DFT results

At the HSE06 level, B substituting for C (next to 3 Ge and 1 Si) in Ge3SiC (Cm) (1 in 6) shows a density of states within about 0.4 eV of the Fermi energy of 0.066 states/eV per atom.
At the TPSS level, MoTa<sub>3</sub> (Fm-3m) shows a density of states within about 0.4 eV of the Fermi energy of 1.108 states/eV per atom.
According to vdW-DF3-opt2, Al<sub>3</sub>Co<sub>2</sub>Ti (P4/mmm) has a density of states within about 0.4 eV of the Fermi energy of 0.601 states/eV per atom.
According to vdW-DF3-opt1, Au<sub>2</sub>Cu (I4/mmm) has a density of states within about 0.4 eV of the Fermi energy of 0.281 states/eV per atom.
At the LDA level, AuNbV (Cmmm) shows a density of states within about 0.4 eV of the Fermi energy of 0.798 states/eV per atom.
At the PBEsol level, Sn substituting for As in La2Ir4AsP3 (P-4m2) (1 in 4) shows a density of states within about 0.4 eV of the Fermi energy of 0.483 states/eV per atom.
At the HSE06 level, MoV (Pmmn) shows a density of states within about 0.4 eV of the Fermi energy of 0.641 states/eV per atom.
At the WC level, an Au substitutional on Pd (AuPd) in potarite (HgPd) (dopant: Au, 25%) shows a density of states within about 0.4 eV of the Fermi energy of 0.346 states/eV per atom.